## alpha-Al2O3 [R-3c], Zn on Al's site next to interstitial H, net spin 1 μB at charge +1 and 0 μB at charge 0
HSE06 results
remark: such values missed their lab check
emission width at 0 K (electron capture at charge +1): 0.75 eV

## hexagonal lanthanum(III) oxide [P-3m1], antimony on the lanthanum site, total magnetic moment 1 μB for q = +1 and 0 μB for q = 0
HSE06 results
remark: one charge is never the lowest (negative U); the host also self-traps holes; such values missed their lab check
emission width at 0 K (hole capture at charge 0): 0.46 eV

## CaF2 [Fm-3m], Y on Ca's site, net spin 1 μB at charge 0 and 0 μB at charge -1, in a metastable form at charge 0
r2SCAN results
remark: one charge is never the lowest (negative U); such values missed their lab check
emission width at 0 K (hole capture at charge -1): 0.57 eV

## 4H-carborundum, complex formed by a silicon vacancy and magnesium on the silicon site, both on k sites of Si, spin moment 1 μB in charge state -1 and 2 μB in charge state -2, metastable in charge state -2
HSE06 results
remark: the same atoms are lower as another defect; may be a broken-symmetry spin state; the spin is unsure; the pair isn't bound at some charges; such values missed their lab check
emission width at 0 K (electron capture at charge -1): 0.32 eV
emission width at 0 K (hole capture at charge -2): 0.39 eV

## monoclinic hafnium dioxide [P2_1/c], complex formed by an oxygen vacancy and titanium on the hafnium site, O site type: 3 × Hf at mean 2.08 Å, spin polarization 1 μB at q = +1 and 2 μB at q = 0
HSE06 results
remark: the host also self-traps holes; such values missed their lab check
emission width at 0 K (hole capture at charge 0): 0.50 eV

## anatase titania [I4_1/amd], nitrogen on the oxygen site, net spin moment: 1 μB for charge +6, 0 μB for charge +5, metastable defect configuration for charge +6
r2SCAN results
remark: it has rearranged away from the named sites; one charge is never the lowest (negative U); an unsure charge correction; one charge would lose its carrier to a band; such values missed their lab check
emission width at 0 K (electron capture at charge +6): 0.62 eV

## 2H-aluminium nitride, platinum on the aluminum site, total magnetic moment 2 μB for q = -1 and 1 μB for q = -2
HSE06 results
remark: such values missed their lab check
emission width at 0 K (electron capture at charge -1): 0.38 eV
emission width at 0 K (hole capture at charge -2): 0.41 eV

## wurtzite GaN [P63mc], Fe on Ga's site next to a vacancy of Ga, net spin 3 μB at charge +1 and 2 μB at charge 0
r2SCAN results
remark: the spin is unsure; may be a broken-symmetry spin state; such values missed their lab check
emission width at 0 K (electron capture at charge +1): 0.31 eV